Calculations on an O atom (neighbours Zn at 1.89 Å (which has 4 O), Zn at 1.95 Å (4 O), Zn at 1.98 Å (4 O), Zn at 2.05 Å (4 O); 3.9 Å from the defect) at an O vacancy (charge +2; the missing O was bonded to 2 In and 2 Zn; nearest metals In at 2.2 Å, Zn at 2.2 Å, In at 2.4 Å, Zn at 2.5 Å and Zn at 3.2 Å) in amorphous In-Zn-O with In:Zn = 1:5 with LAK ΔSCF on r2SCAN geometries (remark: not checked against measurements; a learned potential made the glass; the structure isn't a minimum in HSE06; without the cell's charged background, about 0.2 eV higher per unit of positive charge) yield a core-electron binding energy shift ΔCEBE of O 1s from the O mean in the defect-free film of 0.08 eV. With LAK ΔSCF on r2SCAN geometries, we obtain for an O atom (neighbours Ga at 1.83 Å (which has 4 O), Ga at 1.87 Å (4 O), Zn at 1.93 Å (4 O)) in amorphous In-Ga-Zn oxide (In:Ga:Zn = 1:2:1) (defect-free, quenched sample 7) (remark: not checked against measurements; a learned potential made the glass) a core-electron binding energy shift ΔCEBE of O 1s from the O mean in the defect-free film of 0.93 eV. Calculations on an O atom (neighbours Ga at 1.83 Å (which has 4 O), In at 2.10 Å (5 O), In at 2.26 Å (5 O)) in amorphous In-Ga oxide (In:Ga = 1:2) (defect-free, quenched sample 4) with HSE06 ΔSCF on r2SCAN geometries (remark: not checked against measurements; a learned potential made the glass) yield a core-electron binding energy shift ΔCEBE of O 1s from the O mean in the defect-free film of 0.16 eV. With r2SCAN ΔSCF on HSE06 geometries, we obtain for an O atom (bonded to 1 H at 1.01 Å, 1 Zn at 1.99 Å and 2 Hf at 2.13 to 2.66 Å; bonded to the added H; 0.4 Å into the amorphous HfO2 from the interface) at a Zn vacancy with added H (charge -1; 1.4 Å into the amorphous InGaZn4O7 from the interface) in a stack of amorphous HfO2 film on amorphous InGaZn4O7 (remark: atoms' shifts narrowly missed their lab check; one small model of the interface; includes a wider rearrangement of the stack; the passivant doesn't stay bonded at the defect) an E_B(O 1s, with defect) − E_B(O 1s, same atom without defect) of 1.35 eV.